First-principles data

[r2SCAN] LaTa7O19 (lanthanum heptatantalate) (#188), neutral vacant oxygen site (Va_O), under oxygen-rich conditions: ΔEf = 4.71 eV
[r2SCAN] Ba4MgAg3 (#25), neutral vacant barium site (Va_Ba), under barium-rich conditions: ΔEf = 0.79 eV
[r2SCAN] ordered Cd0.25Zn0.75Se (#215), neutral vacant selenium site (Va_Se), under selenium-rich conditions: ΔEf = 3.39 eV
[r2SCAN] Na2Ti3O7 (P21/m), neutral O vacancy, O-rich: ΔEf = 5.69 eV